Computed values

Task: estimate the rev-vdW-DF2 result for surface-bound MoH$_2$ on (10$\bar{1}$1)-oriented hexagonal MoSi$_2$ with silicon termination (remark: the surface itself rearranges; an adsorbed atom has sunk below the surface).
Answer: shortest interfacial Mo–Si bond, adsorbate Mo to surface Si 2.35 Å, d$_{min}$(Mo_ads-Mo_surf) 2.60 Å, shortest interfacial H–Si bond, adsorbate H to surface Si 1.88 Å, shortest interfacial H–Mo bond, adsorbate H to surface Mo 1.84 Å and largest Mo-H bond length inside the adsorbate 1.91 Å

Q: What does rev-vdW-DF2 give for adsorbed Mo((CH$_3$)$_3$CN) fragment on the Si-terminated (110) facet of Mo$_5$Si$_3$?
A: The shortest interfacial Mo–Si bond, adsorbate Mo to surface Si is 2.34 Å, the d$_{min}$(Mo_ads-Mo_surf) is 2.57 Å, the shortest interfacial N–Mo bond, adsorbate N to surface Mo is 2.12 Å, the r$_{max}$(C–C), adsorbate-internal bonds is 1.54 Å, the internal Mo-N bond length of the adsorbate is 2.09 Å and the internal C-N bond length of the adsorbate is 1.50 Å.